Simulation summary

Formula	Case	Functional	Remark	Result
a-In–Ga–Zn–O with cation ratio In:Ga:Zn = 1:1:2	O atom (bonded to 1 In and 3 Zn; 2.89 Å from the defect) at interstitial H (charge -1; as H on metal; nearest metals Zn at 1.6 Å, Zn at 1.9 Å, Zn at 2.6 Å, Ga at 2.8 Å and Zn at 3.2 Å)	DFT-r2SCAN	such values missed their lab check; a learned potential made the glass; usually not the lowest form at this charge; the sign means little, as η is near 1	NQCC C_Q for ¹⁷O 2.66 MHz; quadrupolar asymmetry parameter η_Q 0.98
amorphous Si2N2O network	reaction Si-O + HF → Si-F + H-O of one molecule with one Si-O bond, attack on Si bonded to 1 O and 3 N, cleaving one typical 1.64 Å bond to O that bridges 2 Si at 114°	r2SCAN+rVV10	barely checked against measurements; a learned potential made the glass; probably about 0.2 eV too low, to judge by coupled cluster on molecules; the attacked bond doesn't fully break	energy of the transition state with respect to the separated reactants (free molecule and glass) 1.73 eV; activation energy E_a from the lowest-energy pre-reaction state at the bond 1.84 eV
gaseous GaH3(NHMe2)	name: (dimethylamine)trihydridogallium	ωB97M-V without VV10//ωB97X-D3(BJ)	not checked against measurements	rotationally averaged electronic polarisability in the static limit 10.5 Å3
am-SiO2 with a surface F concentration of 4.1 at./nm²	C atom (in CH3; bonded to 3 H, and to Si of the surface) of reacted AlMe2Cl (split into CH3AlCl (on O) and CH3 (on Si)), adsorbate coverage of 0.69 per nm²	PBEsol ΔSCF on r2SCAN+rVV10 geometries	not checked against measurements; one small patch, and a learned potential made the glass; the surface is metastable, as it has a lower form; other products may be lower	shift in C 1s binding energy from that of C bonded to 3 H and Al in gas-phase dimethylaluminum chloride (DMAC) 0.55 eV